Calculated properties

With r²SCAN+rVV10 with independent particles and HSE06's gap, where absorption reaches 1 per μm, we obtain for β-CsSnI₃ an optical absorption edge taken at α = 1 μm⁻¹ of 0.87 eV.
Calculations on In₂ZrBr₆ (I4/m, No. 87) with r²SCAN+rVV10 with independent particles and HSE06's gap, where absorption reaches 1 per μm (remark: by direct transitions alone, 0.29 eV above the indirect gap) yield an optical absorption edge taken at α = 1 μm⁻¹ of 3.27 eV.
With r²SCAN+rVV10 with independent particles and HSE06's gap, where absorption reaches 1 per μm, we obtain for NaCaNbS₄ (Pnma, No. 62) (remark: by direct transitions alone, 0.10 eV above the indirect gap) an optical absorption edge taken at α = 1 μm⁻¹ of 3.27 eV.
Calculations on AgMoO2(AsO4) (P212121) with r²SCAN with independent particles and HSE06's gap, where absorption reaches 1 per μm yield an optical absorption edge taken at α = 1 μm⁻¹ of 3.06 eV.
With r²SCAN with independent particles and r²SCAN's gap, where absorption reaches 1 per μm, we obtain for Cs2InBiH2 (Imm2) (gap: own, wavelength: 589, thickness: 500) (remark: by direct transitions alone, 0.11 eV above the indirect gap) an optical absorption edge taken at α = 1 μm⁻¹ of 1.55 eV.
Calculations on BaNb₂WSe₆ (P6̄2m, No. 189) with r²SCAN+rVV10 with independent particles and r²SCAN+rVV10's gap, where absorption reaches 1 per μm (remark: by direct transitions alone, 0.05 eV above the indirect gap) yield an optical absorption edge taken at α = 1 μm⁻¹ of 1.28 eV.
Calculations on CsBrCl4 (I4/mcm) with r²SCAN+rVV10 with independent particles and HSE06's gap, where absorption reaches 1 per μm (remark: by direct transitions alone, 0.22 eV above the indirect gap) yield an optical absorption edge taken at α = 1 μm⁻¹ of 3.58 eV.
Calculations on Sr₂TiGeO₆ (Fm3̄m, No. 225) with an independent-particle absorption spectrum (r²SCAN, shifted to G0W0's gap) yield an optical absorption edge taken at α = 1 μm⁻¹ of 4.96 eV, a birefringence Δn at 230 nm of 0.000, a refractive index at 230 nm of 2.87 and a calculated energy of the absorption threshold above the fundamental gap of 0.12 eV.
Calculations on CuGa₅Ti₂O₁₂ (Pbam, No. 55) with r²SCAN with independent particles and HSE06's gap, where absorption reaches 1 per μm (remark: by direct transitions alone, 0.78 eV above the indirect gap) yield an optical absorption edge taken at α = 1 μm⁻¹ of 2.92 eV.
Calculations on KInTe2 (I4/mcm) (gap: own, wavelength: 589, thickness: 500) with r²SCAN+rVV10 with independent particles and r²SCAN+rVV10's gap, where absorption reaches 1 per μm (remark: by direct transitions alone, 0.75 eV above the indirect gap) yield an optical absorption edge taken at α = 1 μm⁻¹ of 2.06 eV.
With r²SCAN with independent particles and HSE06's gap, where absorption reaches 1 per μm, we obtain for Ba₃Ti₂O₇ (I4/mmm, No. 139) (remark: by direct transitions alone, 0.09 eV above the indirect gap) an optical absorption edge taken at α = 1 μm⁻¹ of 3.48 eV.
Calculations on Cd2SeBr2 (R-3m) with r²SCAN+rVV10 with independent particles and r²SCAN+rVV10's gap, where absorption reaches 1 per μm (remark: by direct transitions alone, 0.36 eV above the indirect gap) yield an optical absorption edge taken at α = 1 μm⁻¹ of 2.05 eV.
With r²SCAN+rVV10 with independent particles and HSE06's gap, where absorption reaches 1 per μm, we obtain for Tc2O7 (Pbca) an optical absorption edge taken at α = 1 μm⁻¹ of 4.00 eV.
With r²SCAN+rVV10 with independent particles and HSE06's gap, where absorption reaches 1 per μm, we obtain for Cs2AgI5 (Pm) (remark: by direct transitions alone, 0.11 eV above the indirect gap) an optical absorption edge taken at α = 1 μm⁻¹ of 1.96 eV.
With r²SCAN with independent particles and HSE06's gap, where absorption reaches 1 per μm, we obtain for B2S3 (P1) an optical absorption edge taken at α = 1 μm⁻¹ of 3.36 eV.
As measured, GeSe (Pnma) has a refractive index of 4.25 (at 589 nm). With an independent-particle absorption spectrum (r²SCAN+D4, shifted to HSE06's gap), we obtain for alpha-GeSe (Pnma, No. 62) an optical absorption edge taken at α = 1 μm⁻¹ of 1.91 eV, an electronic contribution to the relative permittivity at the independent-particle level of 11.86, an IPA birefringence Δn(0) in the static limit of 0.088, an index of refraction n(λ → ∞) at the independent-particle level of 3.44 and a calculated energy of the absorption threshold above the fundamental gap of 0.53 eV.